DFT results

formula  symmetry  system  theory  remark  result
missing oxygen atom in amorphous In-Ga-Zn oxide with In, Ga and Zn in the atomic ratio 4:1:1  -  mean over samples  HSE06 + transition-state theory with r²SCAN prefactors  a learned potential made the glass; not checked against measurements  base-10 logarithm of the defect diffusivity in cm²/s at 100 °C, Fermi energy at the conduction band edge, with trapping at charge 0 -19.5; base-10 logarithm of the defect diffusivity in cm²/s at 200 °C, Fermi energy at the conduction band edge, with trapping at charge 0 -15.6; base-10 logarithm of the defect diffusivity in cm²/s at 300 °C, Fermi energy at the conduction band edge, with trapping at charge 0 -13.1; base-10 logarithm of the defect diffusivity in cm²/s at 400 °C, Fermi energy at the conduction band edge, with trapping at charge 0 -11.4
diamond cubic Si  Fd-3m, No. 227  O_i-Al_Si complex, charge +1, C2v symmetry  HSE06 at r²SCAN's lattice  -  bond length r(O–Al) at the defect centre (64-site cell, one-point Brillouin-zone sampling) 1.795 Å
SrCd2Ge2  I4/mmm  r2SCAN structure  PBEsol + Boltzmann transport with a constant relaxation time  the same calculation in r2SCAN missed its lab check on Hall coefficients for a constant mean free path; the mean Hall coefficient's sign depends on the scattering that is assumed  ordinary Hall coefficient for B ∥ a and ω_cτ ≪ 1 at 295 K (R_H < 0 for electrons) 7.08 ×10⁻¹⁰ m³/C; normal Hall coefficient at 295 K in a weak magnetic field parallel to c (negative for n-type conduction) 4.76 ×10⁻¹⁰ m³/C; ordinary ⟨R_H⟩ (295 K, B → 0, orientation average) 6.31 ×10⁻¹⁰ m³/C
α-cristobalite SiO2(101) surface with a single-silanol density of 4.9 nm⁻²  -  reaction O-H* + SiMe3(NHSiMe3) → O-SiMe3* + SiMe3(NH2) (first ligand exchange), 1.63 nm² cell  r²SCAN+rVV10  -  zero-point energy correction to the activation energy from the adsorbed state 0.05 eV; zero-point correction to E_TS, with the separated reactants as the zero of energy 0.09 eV; ΔZPE_ads before reaction 0.04 eV; zero-point energy correction to the reaction energy from the separated reactants to the separated products 0.03 eV
gaseous VO2(OH)⁺  -  doublet, cation of: hydroxodioxovanadium  ωB97X-D3(BJ)  -  zero-point energy 0.524 eV; smallest harmonic wavenumber 195 cm-1; max. harmonic vib. freq. 3771 cm-1
isolated Ge⁰–Ag⁰ atom pair  -  lowest electronic state found, head-on collision, by centre-of-mass energy  scalar-relativistic PBE0  not checked against measurements  distance of closest approach at 1000 eV 0.631 Å; distance of closest approach at 3000 eV 0.4564 Å
Si–Ge hydrolysis (cluster: SiH2F-GeH3, model for: SiGe, reagent and solvent: water)  -  3 further explicit waters, in pure water, associative path  PBE0-D3(BJ)/SMD//B3LYP-D4  this method missed its lab check  Gibbs free energy of association of the separated reactants into the reactant complex at 25 °C 21.2 kJ mol⁻¹; ΔG(INT1, adduct) at 25 °C relative to separated reactants 61.1 kJ mol⁻¹; ΔG of TS2 vs. separated reactants (Si–Ge cleavage, 25 °C) 70.5 kJ mol⁻¹; Gibbs free energy of the second intermediate (bond cleaved, new group on the central atom) relative to the separated reactants at 25 °C 54.9 kJ mol⁻¹; free energy at 25 °C of the third activated complex (2 hydrogen transfers) with the separated reactants taken as zero 52.1 kJ mol⁻¹; product-complex free energy at 25 °C, referenced to the free reactants -65.8 kJ mol⁻¹
ZrO2 (polar orthorhombic, No. 29) doped with Y and Ta on 6.25% and 6.25% of the cation sites respectively  -  clamped to the polar phase's (001) plane at -2% biaxial strain, in its own lowest orientation, one quasi-random Zr28Y2Ta2O64 cell  LDA  not checked against measurements  relative energy with respect to the ferroelectric Pca2_1 film -24.0 meV per formula unit
V_O–N complex near the a-SiO2/a-InGaZnO4 interface  -  0.8 Å into the amorphous InGaZnO4 from interface 1  HISS  one site in one model; not checked against measurements  dissociation energy for release of a free N atom, defect charge q = +1 in both initial and final states 4.15 eV; dissociation energy for release of a free N atom, defect charge q = 0 in both initial and final states 5.31 eV
the gas-phase dissociative electron attachment e⁻ + CHFCl → CHF + Cl⁻  -  -  r²SCAN-D4//ωB97X-D3(BJ)  not checked against measurements  thermochemical onset at 0 K 0.20 eV
NiRhP  P4/nmm, No. 129  r2SCAN structure  PBEsol + Boltzmann transport with a constant mean free path  not checked against measurements  transverse orbital magnetoresistance ratio averaged over three axes for field times mean free path of 100 T nm 1.2 %; transverse orbital magnetoresistance ratio averaged over three axes for field times mean free path of 1000 T nm 39 %; orbital LMR at B × MFP = 100 T nm (mean of three axes) 1.3 %; orbital LMR at B × MFP = 1000 T nm (mean of three axes) 24 %
isolated B⁰–Ge⁰ atom pair  -  lowest electronic state found, relative to the separate atoms  scalar-relativistic CCSD(T)  not checked against measurements  V(r = 1.4 Å) 2.789 eV; V(r = 1.5 Å) 0.574 eV; V(r = 1.6 Å) -0.971 eV
bare W(110)  -  bis(tert-butylimido)bis(dimethylamido)molybdenum adsorbed on a full inhibitor layer of bis(dimethylamino)dimethylsilane (bound by SiMe2(NMe2)2 → SiC4H12N* + C2H6N*; 1.3 per nm²), less one molecule per cell,, 1.48 nm² cell  optB88-vdW//r²SCAN+rVV10  not checked against measurements  energy of molecular adsorption, with negative values meaning bound -1.25 eV
the gas-phase reaction SiF3(hmds) → SiF3 + hmds  -  hmds: bis(trimethylsilyl)amido  PBE0-D3(BJ)  -  reactant Si-N distance to the leaving group 1.678 Å; total Wiberg-Mayer bond index to the leaving ligand 0.91; relaxed force constant of the breaking bond 491 N/m; q_Bader(leaving ligand) in the reactant -0.72 e; bond snapping energy (electronic, unrelaxed fragments) 530 kJ mol⁻¹
Si0.5Ge0.5(100) with Si–OH and Ge–H on every dimer, alternating sides along the dimer row  -  C atom (in C2H4O2; bonded to 3 H and C) of reacted acetic acid (inserted into a surface Ge-Si bond), coverage 0.82 per nm²  r²SCAN on r²SCAN+rVV10 geometries  one random arrangement of the alloy; other products may be lower  ground-state partial charge on C from Bader analysis -0.01 e; Q_Bader of C (final state, incl. core-hole charge) -1.10 e; change in adsorbate Bader electron population from the ground state to the core-hole state (overestimates electron transfer) 0.26
the gas-phase dissociative electron attachment e⁻ + Ru(Me-amd)(CO)2 → Ru(CO)2 + Me-amd⁻  -  Me-amd: N,N'-dimethylacetamidinato  r²SCAN-D4//ωB97X-D3(BJ)  not checked against measurements  thermochemical onset at 0 K 2.35 eV
reaction Ru(Me-amd)2(CO)2* → Ru(CH3NC(CH3)NCH2)(Me-amd)(CO)2* + H* on Ru(0001)  -  Me-amd: N,N'-dimethylacetamidinate  rev-vdW-DF2  this method missed its lab check  E_TS − E_IS, with the adsorbed reactant as initial state 0.65 eV; apparent activation barrier, referenced to the gas-phase reactant -2.99 eV
rutile GeO2  P42/mnm, No. 136  N_O defect, charge -1, no free-carrier scattering, 1e20 defects/cm³  PBEsol (partly with r²SCAN force constants) + T-matrix and Boltzmann transport  the same calculation in r2SCAN missed its lab check on dopants that give free carriers; the defect's scattering is probably a little low  average phonon-defect relaxation rate 1/τ at 1.5 THz, force-constant change only 0.037 ns⁻¹; average phonon-defect relaxation rate 1/τ at 2 THz, force-constant change only 0.11 ns⁻¹; average phonon-defect relaxation rate 1/τ at 3 THz, force-constant change only 0.85 ns⁻¹; average phonon-defect relaxation rate 1/τ at 4 THz, force-constant change only 5.0 ns⁻¹; average phonon-defect relaxation rate 1/τ at 6 THz, force-constant change only 28 ns⁻¹; average phonon-defect relaxation rate 1/τ at 8 THz, force-constant change only 25 ns⁻¹
amorphous 10:1:1 indium-gallium-zinc oxide  -  O atom (neighbours In at 2.01 Å (which has 6 O), In at 2.05 Å (6 O), In at 2.22 Å (5 O)), defect-free, quenched sample 4, 1 eV broadening, energy scale calibrated to ZnO's measured peak  r²SCAN with a full core hole  not checked against measurements; a learned potential made the glass  oxygen K-edge photoabsorption cross section at peak 1 of 4 1.04 Mb; σ_peak (O K-edge, 2nd of 4 peaks) 0.63 Mb; σ_peak (O K-edge XAS, peak 3 of 4) 0.53 Mb; cross section at the 4th of 4 maxima in the O K-edge XANES 0.45 Mb
wurtzite ZnO  P63mc, No. 186  In_Zn defect, charge +1, no free-carrier scattering, 1e20 defects/cm³  r²SCAN + T-matrix and Boltzmann transport  this method missed its lab check on dopants that give free carriers; the defect's scattering is probably a little low; the longest shear waves are probably too slow  average phonon-defect relaxation rate 1/τ at 0.5 THz, force-constant change only 0.014 ns⁻¹; average phonon-defect relaxation rate 1/τ at 1 THz, force-constant change only 0.19 ns⁻¹
Ru/1H-MoSe2 free-standing monolayer with one Se2 double vacancy, both Se atoms of a column removed (one Ru atom)  -  -  HSE06+rVV10 on r²SCAN+rVV10 geometries  not checked against measurements; leaving the opening costs more  permeation barrier across the sheet, referenced to the landing site 1.35 eV
clean platinum (111) surface  -  reaction MoO2Cl2 → MoO2Cl* + Cl* at a full inhibitor layer of trimethoxy(propyl)silane (bound by Si(nPr)(OMe)3 → SiC6H15O3* + ½ H2; 1.8 per nm²), less one molecule per cell,, 1.67 nm² cell, gas at 10 Pa  transition-state theory on r²SCAN+rVV10  not checked against measurements; an unconfirmed saddle; with estimated vibrations  log10 of the backward rate constant (s⁻¹) at 400 °C 11.6; log10 of forward reaction events per site per second at 400 °C, disregarding the reverse reaction 4.2
the gas-phase reaction As(NEt2)3 → AsH(NEt2)2 + EtN=CHMe  -  -  ωB97M(2)//PBE0-D3(BJ)  not checked against measurements  ΔH_rxn at 298 K 79.6 kJ mol⁻¹
the gas-phase ion-pair formation e⁻ + SnEtCl → SnCl⁻ + C2H5⁺ + e⁻  -  -  B2GP-PLYP-D3(BJ)//ωB97X-D3(BJ)  not checked against measurements  thermochemical onset at 0 K 8.94 eV
gas-phase dissociation Mo(MeCp)(CO)2(NO)⁺ → Mo(MeCp)(CO)(NO)⁺ + CO  -  -  ωB97M-V//ωB97X-D3(BJ)  not checked against measurements; far from the other functionals; the double hybrid and the other functionals disagree  D(0 K) 1.65 eV
gaseous CuCl(C2H4)⁺  -  doublet, cation of: chloro(ethylene)copper  ωB97X-D3(BJ)  -  Cu–Cl distance 2.069 Å; r(Cu-C) (center to ligand) 2.184 Å; C2H4-Cu-Cl angle 167 degrees
[SbF2(OH)4]⁻(aq)  -  octahedral, singlet  B3LYP-D4/C-PCM with no outer waters  -  distance from the most positive H to its bonded O atom 0.972 Å; zero-point vibrational energy 148.1 kJ mol⁻¹; number of atoms directly bonded to the antimony atom 6
amorphous 4:2:3 indium-gallium-zinc oxide  -  O atom (bonded to 3 In and 1 Ga; 3.19 Å from the defect) at an O vacancy (charge 0; the missing O was bonded to 2 In and 1 Ga; nearest metals Ga at 1.4 Å, In at 1.8 Å, In at 2.3 Å, Zn at 2.7 Å and Zn at 3.4 Å)  HSE06 on r²SCAN geometries  such values missed their lab check; a learned potential made the glass  NQCC C_Q for ¹⁷O -2.81 MHz
reaction NbHCp2* → NbCp2* + H* on Si-terminated NbSi2(10-12)  -  -  harmonic transition-state theory on rev-vdW-DF2  this method missed its lab check on barriers; the surface itself rearranges; the barrier may be far too high, as the path may not begin at the reactant's lowest pose  200 °C forward rate constant, log10(k/s⁻¹) 4.1; 300 °C forward rate constant, log10(k/s⁻¹) 5.7; 400 °C forward rate constant, log10(k/s⁻¹) 6.8; log10 of the site-normalized backward rate constant in s⁻¹ at unit coverages, 300 °C 5.2
amorphous In-Ga-Zn oxide (In:Ga:Zn = 3:1:2)  -  O atom (bonded to 2 Ga and 1 Zn at 1.83 to 1.94 Å) (the higher in coupling of 2 such), defect-free, quenched sample 4  r2SCAN  such values missed their lab check; a learned potential made the glass  NQCC C_Q for ¹⁷O 5.62 MHz; electric field gradient asymmetry parameter 0.34
wurtzite AlN  -  Va_Al-B_Al complex, in its lowest form at each charge  r2SCAN  not checked against measurements  lowest of the three principal elastic dipole components, charge -2, Fermi level pinned to the VBM (positive = lattice dilation) -20.3 eV; elastic dipole tensor, middle principal component, q = -2, E_F at VBM, positive if the defect expands the lattice -0.4 eV; P_1 in the -2 charge state for E_F = E_v (elastic dipole principal values ordered P_1 ≥ P_2 ≥ P_3, positive for dilatation of the crystal) 4.3 eV
rock-salt AlN doped with 4.17 at.% Y (cation basis)  -  stress-free, one quasi-random Al46Y2N48 cell  r2SCAN  not checked against measurements  lattice parameter a 4.089 Å